Simulation summary

SiGe3C4 in P-43m, Sb substituting for Si, 1 in 4 by GGA-PBEsol (remark: doubtful: the moment doesn't fit the electron count, so bands are partly filled on this k-mesh) -> net spin magnetic moment per cell 0.546 Bohr magnetons, largest single-site spin moment (m_max) 0.014 Bohr magnetons
eitelite MgNa2C2O6, point defect N_{O}, 1 of 24 replaced by GGA-PBE -> net spin magnetic moment per cell 1 Bohr magnetons, largest single-site spin moment (m_max) 0.342 Bohr magnetons
MoSe2, neutral Mo-on-Se antisite in a sheet, under -1% of biaxial strain in its plane, 36-atom cell by GGA-PBEsol -> net spin magnetic moment per cell 2 Bohr magnetons, largest single-site spin moment (m_max) 1.618 Bohr magnetons
NbTaLi2O6 in #146, neutral point defect V_{Ta}, supercell of 40 atoms by GGA-PBEsol -> net spin magnetic moment per cell 5 Bohr magnetons, largest single-site spin moment (m_max) 0.790 Bohr magnetons
CuNbO3 in R-3c, Mo substituting for Nb, 1 in 8 by LDA (VWN) (remark: doubtful) -> net spin magnetic moment per cell 0.287 Bohr magnetons, largest single-site spin moment (m_max) 0.102 Bohr magnetons
ZnS (zinc(II) sulfide) in #156, point defect As_{S}, 1 of 18 replaced by GGA-PBE (remark: doubtful: the moment doesn't fit the electron count, so bands are partly filled on this k-mesh) -> net spin magnetic moment per cell 0.782 Bohr magnetons, largest single-site spin moment (m_max) 0.174 Bohr magnetons
CsMnCl3 (cesium manganese trichloride) in #160, neutral point defect V_{Mn} (site 3 of 3), supercell of 30 atoms by GGA-PBEsol (remark: doubtful: the moment doesn't fit the electron count, so bands are partly filled on this k-mesh) -> net spin magnetic moment per cell 4.76 Bohr magnetons, largest single-site spin moment (m_max) 4.336 Bohr magnetons
Al3P2As in #1, neutral point defect Al_{i}, supercell of 24 atoms by GGA-PBE (remark: doubtful) -> net spin magnetic moment per cell 0.097 Bohr magnetons, largest single-site spin moment (m_max) 0.002 Bohr magnetons
InScN2 in #166, neutral point defect V_{Sc}, supercell of 28 atoms by LDA (remark: doubtful: the moment doesn't fit the electron count, so bands are partly filled on this k-mesh) -> net spin magnetic moment per cell 2.678 Bohr magnetons, largest single-site spin moment (m_max) 0.272 Bohr magnetons
Ca2NBr in R-3m, neutral Ca vacancy, under +2.25% of biaxial strain in the (0001) plane (on the ordered crystal's own axes), 28-atom cell by GGA-PBEsol -> net spin magnetic moment per cell 2 Bohr magnetons, largest single-site spin moment (m_max) 0.473 Bohr magnetons
NaBiTi2O6 (NBT) in #146, neutral point defect V_{Bi}, supercell of 40 atoms by GGA-PBEsol -> net spin magnetic moment per cell 1 Bohr magnetons, largest single-site spin moment (m_max) 0.174 Bohr magnetons
Al5PAs4 in #8, neutral point defect V_{Al} (site 4 of 5), supercell of 30 atoms by GGA-PBE (remark: doubtful) -> net spin magnetic moment per cell 1 Bohr magnetons
Sn3Ge2SiN8 in #6, point defect S_{N} (site 1 of 8), with 6.25% sulfur by PBE+D3 (remark: doubtful: the cell isn't fully relaxed) -> net spin magnetic moment per cell 0.001 Bohr magnetons, largest single-site spin moment (m_max) 0.000 Bohr magnetons
NbTaK2O6 in #123, neutral point defect O_{i}, supercell of 30 atoms by GGA-PBE -> net spin magnetic moment per cell 2 Bohr magnetons, largest single-site spin moment (m_max) 1.262 Bohr magnetons
Zn3HgS4 in #115, point defect Cu_{Hg}, +1.2% biaxial strain in the (001) plane (indexed on the ordered cell), 1 in 4 by GGA-PBEsol (remark: doubtful) -> net spin magnetic moment per cell 0.407 Bohr magnetons, largest single-site spin moment (m_max) 0.136 Bohr magnetons
Ga2Al3P5 in Cm, neutral Ga vacancy (site 1 of 2), 30-atom cell by GGA-PBEsol (remark: doubtful: the moment doesn't fit the electron count, so bands are partly filled on this k-mesh) -> net spin magnetic moment per cell 1.375 Bohr magnetons, largest single-site spin moment (m_max) 0.192 Bohr magnetons
HCaOCl in #186, point defect P_{O}, with 12.5% phosphorus by r²SCAN -> net spin magnetic moment per cell 1 Bohr magnetons, largest single-site spin moment (m_max) 0.370 Bohr magnetons
HfZrO4 (hafnium zirconate) in #88, neutral point defect V_{Hf}, supercell of 24 atoms by r2SCAN+rVV10 -> net spin magnetic moment per cell 4 Bohr magnetons, largest single-site spin moment (m_max) 0.745 Bohr magnetons
AgLi4Cl5 in #139, point defect Se_{Cl} (next to 1 Ag and 5 Li), with 20% selenium by HSE06 (remark: doubtful) -> net spin magnetic moment per cell 0.000 Bohr magnetons, largest single-site spin moment (m_max) 0.000 Bohr magnetons
InGa2N3 in P63mc, neutral Ga vacancy (site 1 of 2), 36-atom cell by revPBE+D3 (remark: doubtful: the moment doesn't fit the electron count, so bands are partly filled on this k-mesh) -> net spin magnetic moment per cell 2.695 Bohr magnetons, largest single-site spin moment (m_max) 0.649 Bohr magnetons
AlGa3O6 in #146, point defect Cd_{Al}, 1 of 4 replaced by PW91 (remark: doubtful: a missing or small moment may come from starting with too little spin, or none) -> net spin magnetic moment per cell 0.000 Bohr magnetons, largest single-site spin moment (m_max) 0.000 Bohr magnetons
PbAl2SnO6 in R3, P substituting for O (site 1 of 2), 8.33% P by GGA-PBE -> net spin magnetic moment per cell 1 Bohr magnetons, largest single-site spin moment (m_max) 0.287 Bohr magnetons
WO3 (tungstic oxide) in #123, neutral point defect W_{i}, 32-atom supercell at -0.5% (001) epitaxial strain by GGA-PBEsol (remark: doubtful) -> net spin magnetic moment per cell 2.049 Bohr magnetons
cubic elpasolite VKRb2F6, point defect O_{F}, with 8.33% oxygen by GGA-PBEsol -> net spin magnetic moment per cell 3 Bohr magnetons, largest single-site spin moment (m_max) 1.795 Bohr magnetons
LaSi2TaO8 in #119, point defect Sb_{Si} (site 1 of 2), with 25% antimony by r²SCAN (remark: doubtful: the moment doesn't fit the electron count, so bands are partly filled on this k-mesh) -> net spin magnetic moment per cell 0.778 Bohr magnetons, largest single-site spin moment (m_max) 0.174 Bohr magnetons
ZrHf3Se5Te3 in #6, neutral point defect V_{Te} (site 2 of 3), supercell of 24 atoms by GGA-PBE (remark: doubtful: the moment doesn't fit the electron count, so bands are partly filled on this k-mesh) -> net spin magnetic moment per cell 1.002 Bohr magnetons, largest single-site spin moment (m_max) 0.357 Bohr magnetons
M'-type yttrium orthotantalate, point defect N_{O} (4-fold site), with 6.25% nitrogen by r²SCAN -> net spin magnetic moment per cell 0.999 Bohr magnetons, largest single-site spin moment (m_max) 0.481 Bohr magnetons
SnSiO4 in P-421m, Nb substituting for Sn, 1 in 4 by WC -> net spin magnetic moment per cell 1 Bohr magnetons, largest single-site spin moment (m_max) 0.758 Bohr magnetons
Pb2ZrGeO6 in I4mm, N substituting for O (site 3 of 3), 16.7% N by GGA-PBE -> net spin magnetic moment per cell 0.929 Bohr magnetons, largest single-site spin moment (m_max) 0.793 Bohr magnetons
K2PtCl4 (potassium chloroplatinite) in #123, neutral point defect V_{Cl}, supercell of 28 atoms by r2SCAN+D3(BJ)-ATM -> net spin magnetic moment per cell 1 Bohr magnetons, largest single-site spin moment (m_max) 0.469 Bohr magnetons
Ge3Si3N8 in #146, point defect Se_{N} (next to 3 Ge), 1 of 16 replaced by PBEsol+D3(BJ) (remark: doubtful) -> net spin magnetic moment per cell 0.348 Bohr magnetons, largest single-site spin moment (m_max) 0.038 Bohr magnetons
rhombohedral AlBiO3 in #161, point defect Pb_{Al}, 1 of 8 replaced by r²SCAN -> net spin magnetic moment per cell 1 Bohr magnetons, largest single-site spin moment (m_max) 0.250 Bohr magnetons